First-principles data

With PET-OMat-S (machine-learned potential), we obtain for MoTiN (space group No. 43) a ΔE vs. Imma order of -16.90 meV atom⁻¹.

With PBE, we obtain for SnMgO2 (space group No. 25) a ΔE vs. Imma order of 7.924 meV atom⁻¹.